DFT results

Within r²SCAN+rVV10, tetragonal RbSnTe2 (I-42m) is found to have a mean atomic volume of 37.3 Å³ per atom.